Computed values

Crystal & Symmetry & Case & Theory & Remark & E_vac − EF [eV] \\
\hline
ordered LaGa0.8Al0.2(101) surface & #123 & 3.6 Å film & DFT (PBEsol) & - & 3.12 \\
Mg4Au3In & R-3m & (10-10) surface, 5.4 Å film & DFT (PBEsol) & doubtful: the cells may differ in a second way, such as a distortion that only some of them made, so their differences needn't come from the stated change & 4.00 \\
Cr3Fe3GeAs2(10-10) surface & #189 & 20.4 Å film & HSE06 hybrid DFT & doubtful & 4.24 \\
PdGa3 & - & (100) film, about 8 Å thick & optB88-vdW & - & 4.24 \\
MgLaPd2Al(100) surface & #129 & 10.7 Å film & HISS & - & 3.46 \\
CrRh2Te4(001) surface & #12 & 11.8 Å film & DFT (PBEsol) & - & 4.77 \\
Nb2RhAl3(10-10) surface & #194 & 4.5 Å film & r2SCAN meta-GGA & - & 3.87 \\
Ca3Au4Ge2(110) surface & #12 & 8.2 Å film & DFT (PBEsol) & - & 3.45 \\
Ti2Ru(100) surface & #139 & 6.1 Å film & r2SCAN+rVV10 & - & 3.76 \\
KMnTe2 & I-4m2 & (100) surface, 4.3 Å film & vdW-DF-C09 & - & 4.48 \\
Pb3Sn3SeTe5(110) surface & #10 & 3.9 Å film & DFT (PBEsol) & - & 4.12 \\
SrCa2Ga(110) surface & #123 & 5.3 Å film & r2SCAN meta-GGA & - & 2.74 \\
ZrTa2C & Cmmm & (100) surface, 9.6 Å film & DFT-LDA & - & 4.16 \\
RhCo & - & (110) slab, about 9 Å thick ({100} on the underlying cubic axes) & r2SCAN meta-GGA & doubtful & 4.76 \\
Mg2YAs2 & - & (11-20) slab, about 11 Å thick (on the ordered crystal's own axes), with In for the outermost Mg & r2SCAN meta-GGA & - & 3.57 \\
Pd2Au2Bi & - & (100) slab, about 14 Å thick (on the ordered crystal's own axes), with Cu for the outermost Au & optPBE-vdW & - & 4.71 \\